DFT results

r2SCAN meta-GGA gives Na2SnSiO4(CO3) (P21/m, no. 11) a distance to the convex hull of 26 meV atom⁻¹, a cohesive energy E_c of 5.27 eV/atom, a density ρ of 3.34 g/cm3 and a heat of formation with spin-orbit effects included of -2.133 eV/atom.

r²SCAN+rVV10 gives 2H-vanadium(IV) telluride a bare conduction-electron plasma energy E_p of 1.66 eV, a lowest principal unscreened plasma frequency of 1.50 eV, a lowest bulk plasmon energy of 18.55 eV, an interband threshold energy E_ib of 0.53 eV, a solar absorptivity of the opaque material of 56 % and a daylight transmission at 10 nm thickness of 33 %.

r²SCAN+rVV10 gives TlPdCl6 (C2/m) a Pd spin moment magnitude (with SOC) of 0.47 Bohr magnetons.

r2SCAN meta-GGA gives Li14P2O3N6 (P-3) a mean Li Bader volume of 3.0 Å3, a mean P Bader volume of 3.8 Å3, a mean O Bader volume of 17.3 Å3 and a mean N Bader volume of 19.5 Å3.